r2SCAN+rVV10 with HSE06 band edges gives the InSe(0001) (P-6m2)/BaTiO3(100) (Amm2) interface a valence-band edge of InSe above that of BaTiO3 of 1.72 eV and a conduction-band edge of InSe above that of BaTiO3 of -0.69 eV.

r2SCAN+rVV10 with HSE06 band edges predicts that the MgWO4(11-1) (P2/c)/HfO2(11-1) (P21/c) interface has a valence-band edge of MgWO4 above that of HfO2 of -1.03 eV and a conduction-band edge of MgWO4 above that of HfO2 of -1.88 eV.